Computed values

- LiPbN (P42/mmc), at 6 GPa: PET-MAD-S 1.6 (machine-learned potential) (remark: without LO-TO splitting) maximum zone-center phonon frequency (no LO-TO splitting) 849 cm⁻¹